[DFT-PBEsol] tantalum substituting for aluminum at the (211) twin boundary in θ-CuAl2, one solute atom per 0.74 nm² (remark: not checked against measurements): impurity segregation energy at the most favourable site with respect to a substitutional lattice site in bulk CuAl2 (negative = exothermic) = -0.63 eV